Simulation summary

We ran DFT (r2SCAN) on monoclinic IrTiBr₆ [C2/c, monoclinic] and found that its total magnetic moment per atom is 0.12 Bohr magnetons per atom. When monoclinic NbCrS₂Se₂ [P2/m, monoclinic] is calculated with vdW-DF, the total magnetic moment per atom is 0.44 Bohr magnetons per atom. When the CsCl-type iron monoaluminide (110) surface (slab thickness = 4.1 Å) is calculated with DFT (LDA), the total magnetic moment per atom is 1.14 Bohr magnetons per atom. When rhombohedral BiFeO₃ (bismuth iron oxide) [R3c, rhombohedral] is calculated with DFT (r2SCAN) (remark: not the ground state), the total magnetic moment per atom is 0.95 Bohr magnetons per atom. In the lab, BiFeO3 (perovskite) shows a saturation moment per atom of 0.01 μB (in a saturating field, 5 K, weak ferromagnetism of canted antiferromagnet, epitaxial film, SQUID magnetometry).